Calculated properties

r²SCAN run on Ca3MnP3 [Imm2] finished: plasma frequency ω_p = 2.06 eV, Fermi-surface rms average of v_F = 3.88 ×10⁵ m/s, bulk resistivity × electron mean free path = 46.8 ×10⁻¹⁶ Ω m², minimum unscreened plasma frequency = 0.90 eV, plasma frequency along the direction where it is highest = 3.02 eV, ρλ product along the best axis = 23.1 ×10⁻¹⁶ Ω m²
r²SCAN run on polydymite (trinickel tetrasulfide) finished: imaginary dielectric function ε_2 (interband only) at 0.5 eV = 49, imaginary dielectric function ε_2 (interband only) at 0.75 eV = 26, imaginary dielectric function ε_2 (interband only) at 1 eV = 35, imaginary dielectric function ε_2 (interband only) at 1.25 eV = 30, imaginary dielectric function ε_2 (interband only) at 1.5 eV = 28, imaginary dielectric function ε_2 (interband only) at 2 eV = 17